Computed values

compound & space group & theory & shear modulus [GPa] & modulus of elasticity in tension [GPa] \\
\hline
Co$_{2}$Ge (dicobalt germanide) & Pnma, No. 62 & PBEsol & 90 & 236 \\
Ag$_{3}$MgF$_{6}$ & P2$_{1}$/c, No. 14 & r²SCAN & 17 & 47 \\
Er6Ga2Al & Immm & r²SCAN+rVV10 & 44 & 106 \\
Ni$_{20}$Zn$_{3}$B$_{6}$ & Fm$\bar{3}$m, No. 225 & r²SCAN & 91 & 241 \\
Ca$_{2}$BN & C2/m, No. 12 & r²SCAN & 26 & 65 \\
MgIn$_{2}$Bi & P4/mmm, No. 123 & r²SCAN+rVV10 & 6 & 17 \\
Mn5Co3 & Cmmm & r²SCAN & 99 & 241 \\
GeNb3S6 & P63/mcm & r²SCAN & 50 & 121 \\
double perovskite Sr$_{2}$CaUO$_{6}$ & - & r²SCAN & 52 & 134 \\
Ba$_{3}$Ga$_{4}$ & Immm, No. 71 & r²SCAN+rVV10 & 14 & 35 \\
TaNbB & Cmcm, No. 63 & r²SCAN+rVV10 & 127 & 324 \\
Cu$_{2}$Al$_{2}$Te$_{3}$S & C2, No. 5 & r²SCAN & 29 & 76 \\
Rb$_{2}$CdO$_{2}$ & Pbcn, No. 60 & r²SCAN+rVV10 & 14 & 38 \\
Li$_{5}$Ni$_{2}$(PO$_{4}$)$_{3}$ & P$\bar{1}$, No. 2 & r²SCAN+U & 49 & 125 \\
WGe2 & I4/mmm & r²SCAN & 154 & 365 \\
Sr$_{3}$Ga$_{8}$ & Immm, No. 71 & r²SCAN & 37 & 89 \\